DFT results

the RaBe2P2 (100) surface (I4/mmm) (d_slab = 9.4 Å) was studied in DFT (r2SCAN), where its surface energy σ equals 0.9 J/m^2.
A neutral tungsten-on-tantalum antisite (site 1 of 2) in Ta2NbWS8 (Pmm2) (24 atoms per supercell) was studied in optB88-vdW, where its DOS near EF (about ±0.4 eV) equals 0.526 states/eV per atom.
Within DFT-PBEsol, InAl4AsPSb3 (Cm) is found to have a volume of 27 A^3/atom.
Within DFT-PBEsol, gallium replacing zinc (next to 3 S and 1 Te) in Cd2Zn2S3Te (Pm) (1 out of 8) is found to have a calculated maximum gap around the Fermi energy of 0.393 eV and a calculated E_LUMO − E_HOMO of 0.000 eV.
A (110)-oriented film of LaCu2SnSb (~9 Å thick ({100} of the parent tetragonal lattice), outermost Cu replaced by Au) was studied in DFT (r2SCAN), where its calculated band gap equals 0.0 eV.
Within DFT (r2SCAN), a neutral W vacancy in WPd6Zn (P4/mmm) (32-atom cell) is found to have an average nearest-neighbor outward relaxation at the defect site of 0.027 Å and a largest displacement of a host atom of 0.065 Å.
Within hybrid DFT (HSE06), a neutral Gd vacancy (site 1 of 4) in Gd2Ge2O7 (P1) (44-atom cell, from the pure elements) (remark: doubtful: it includes the strain energy of another functional's geometry) is found to have a formation enthalpy of 15.5 eV.
Hf2Nb2CoNiGe4 (Cm) was studied in PET-OMat-S (machine-learned potential), where its formation energy from the elements equals -0.6 eV per atom.
Within PET-MAD-S 1.6 (machine-learned potential), IrWO5 (Amm2) is found to have an arithmetic mean of the Voigt and Reuss shear moduli of 87.83 GPa, a Hill Young's modulus EH of 231.1 GPa and a VRH Poisson's ratio of 0.316.
Within DFT (r2SCAN), the Pt3Si (001) surface (Pnma) (d_slab = 11.0 Å) is found to have a DOS near EF (about ±0.2 eV) of 0.414 states/eV per atom.
Within hybrid DFT (HSE06), a neutral nitrogen vacancy (site 3 of 5) in Ta3W5C3N5 (Pm) (32-site supercell, all Δμ = 0 relative to the elemental phases) (remark: doubtful: it includes the strain energy of another functional's geometry) is found to have a formation enthalpy of 1.5 eV.
Within hybrid DFT (HSE06), a neutral oxygen vacancy (site 2 of 3) in Mg4Zn3O7 (R3) (28 atoms per supercell) is found to have a calculated maximum gap around the Fermi energy of 3.708 eV and a calculated E_LUMO − E_HOMO of 3.708 eV.